Task: estimate the r²SCAN result for Sc3RuAu2 (space group P4/mmm).
Answer: spectral width of the hyperbolic regime 0.00 eV and mean imaginary dielectric constant ε₂ due to interband transitions at wavelengths of 800 to 2500 nm 21

Q: What does r²SCAN give for Np2RhCsS4 (space group Cmcm, orthorhombic)?
A: The magnetic moment at the Rh site is -0.30 Bohr magnetons and the magnetic moment at the Np site is 3.45 Bohr magnetons.

Task: estimate the r2SCAN+U result for Mg14ZnCrO16 (space group Pmmm).
Answer: mean atoms-in-molecules (AIM) basin volume for Mg 4.5 Å³, mean atoms-in-molecules (AIM) basin volume for Zn 8.3 Å³, mean atoms-in-molecules (AIM) basin volume for Cr 9.2 Å³ and mean atoms-in-molecules (AIM) basin volume for O 13.8 Å³

Q: What does r²SCAN give for AlLi4KO4 (space group P21/c, monoclinic)?
A: The energy separation between the two highest valence bands is 0.00 eV.

Task: estimate the r2SCAN shifted to the HSE06 gap result for brannerite-type CuV2O6 (space group C2/m).
Answer: E_onset (direct absorption, α = 1/μm) 3.49 eV, calculated absorption edge offset above Eg 0.17 eV, E_onset (direct absorption, α = 10/μm) 3.86 eV, linear absorption coefficient (direct transitions, 589 nm) 0.00 per μm and ideal PCE at 0.5 μm absorber thickness (direct transitions only) 1.3 %

Q: What does r²SCAN give for LuRuH4 (space group Ama2)?
A: The volume-normalized absorption cross section of a small nanosphere in water (400–700 nm) is 14 μm²/μm³ and the volume-normalized absorption cross section of a small nanosphere in water (700–1350 nm) is 4.5 μm²/μm³.

Q: What does r2SCAN+rVV10 give for GaCaI3 (space group C2/m, monoclinic)?
A: The formation energy relative to the convex hull is 80 meV/atom, the energy of cohesion is 3.11 eV/atom, the crystallographic density Dx is 4.14 g/cm3 and the ΔEf with SOC is -1.170 eV/atom.

Q: What does r²SCAN give for Pd8GaSn2 (space group Immm)?
A: The Fermi-level DOS including spin-orbit effects is 0.36 per eV per atom.

Q: What does r²SCAN give for PbPdDy (space group P-62m, hexagonal)?
A: The unscreened plasma frequency is 3.05 eV, the r.m.s. Fermi speed is 5.26 ×10⁵ m/s, the ρ0λ product is 29.2 ×10⁻¹⁶ Ω m², the min. plasma freq. is 1.76 eV, the maximum Drude plasma frequency is 4.66 eV and the resistivity–mean free path product along the best axis is 13.6 ×10⁻¹⁶ Ω m².

Task: estimate the r²SCAN result for Au3AgSr2Ge4 (space group P-4m2, tetragonal).
Answer: ε1 at 633 nm -6.9 and ε2 at 633 nm 9.8

Task: estimate the HSE06 result for VCaCl4 (space group C2/m, monoclinic).
Answer: calculated band gap Eg 4.1 eV

Q: What does r²SCAN give for BeNa2GeS4 (space group I-4, tetragonal)?
A: The volume is 21 Å³/atom.